| formula | system | theory | remark | result |
|---|---|---|---|---|
| methylated amorphous SiO₂ with 2.8 Si-CH₃/nm² and 1.4 OH/nm² (model of SiOCH) | reaction O-H* + Ru(acac)2(CO)2 → O-Ru(acac)(CO)2* + Hacac (Ru(acac)2(CO)2 = bis(acetylacetonato)dicarbonylruthenium) at a full inhibitor layer of acetic acid (bound by AcOH + OH* → C2H3O2* + H2O; 0.7 per nm²), 1.45 nm² cell, gas at 10 Pa | transition-state theory on HSE06-D3(BJ)//r2SCAN+rVV10 | not checked against measurements; from a constrained structure, not a true saddle; one patch of a glass that a learned potential made; the slab may have a lower form; the top may be a constrained point on the way into the layer; with estimated vibrations | log10(k_rev/s⁻¹) at 250 °C 8.2; log10 γ (γ = reaction probability per collision) at 250 °C -17.2 |
| TiN(100) (clean surface) | reaction Mn(EtCp)2 → Mn(EtCp)* + EtCp* (Mn(EtCp)2 = bis(ethylcyclopentadienyl)manganese), 1.16 nm² cell | r2SCAN+rVV10 | this method missed its lab check on barriers; a higher saddle may lie on the way; a lower path may exist; a structure isn't fully relaxed; crowded by its periodic images; the gas's spin state is unsure | apparent barrier (transition state vs. separated reactants) -1.79 eV |
| bare Cu(111) | pentakis(dimethylamido)tantalum adsorbed on a full inhibitor layer of aniline (bound by aniline → C6H6N* + ½ H2; 5.4 per nm²), 1.48 nm² cell | optB88-vdW//r2SCAN+rVV10 | not checked against measurements | adsorption energy of the intact molecule, negative when bound -0.86 eV |
| Cl-terminated monoclinic HfO₂(1̄11) (2.3 terminal and 6.9 bridging Cl nm⁻²) | aniline adsorbed, 1.31 nm² cell | r2SCAN+rVV10 | includes the strain of a crowded layer | shift in the slab cell's dipole moment caused by adsorption (positive end towards vacuum counted as positive) 0.20 e Å; ZPVE contribution to the adsorption energy 0.05 eV; harmonic adsorption entropy at 250 °C and 1 bar -172 J/(mol K) |
| clean Ru(101̄0) | RuO4 adsorbed, 0.92 nm² cell | transition-state theory on r2SCAN+rVV10 | a bond of the adsorbed molecule is much longer than in the gas; r2SCAN+rVV10's magnetism here may be an artefact | activation energy for molecular desorption from the Arrhenius equation at 250 °C 7.71 eV; log10 of the prefactor of molecular desorption in s⁻¹ at 250 °C 17.9; log10(k_des/s⁻¹) for molecular desorption at 150 °C -74.0; log10(k_des/s⁻¹) for molecular desorption at 250 °C -56.4; log10(k_des/s⁻¹) for molecular desorption at 350 °C -44.5; log10(k_des/s⁻¹) for molecular desorption at 450 °C -35.9 |
| clean W(110) | SiH2I2 adsorbed on a full inhibitor layer of butanethiol (bound by BuSH → C4H9S* + ½ H2; 6.1 per nm²), 1.48 nm² cell, gas at 10 Pa | transition-state theory on rev-vdW-DF2//r2SCAN+rVV10 | not checked against measurements; with estimated vibrations | log10 of the fractional coverage of physisorbed or chemisorbed intact molecules in equilibrium with the gas at 400 °C, not counting reactions -11.9 |
| clean Mo(110) | reaction MoF6 → MoF4* + F* + F* at a full inhibitor layer of acetic acid (bound by AcOH → C2H3O* + O* + ½ H2; 3.9 per nm²), 1.54 nm² cell, gas at 10 Pa | transition-state theory on optB88-vdW//r2SCAN+rVV10 | not checked against measurements; the adsorbed precursor is ionized, so this holds only at about one per cell; the product can fall back, so it assumes a further step that takes 1 s; with estimated vibrations | log10 of the net rate per site in s⁻¹ at 250 °C, ignoring competing reactions 3.5; log10 of the net rate per site in s⁻¹ at 400 °C, ignoring competing reactions 0.0; log10 of the net rate per site in s⁻¹ at 550 °C, ignoring competing reactions -2.2 |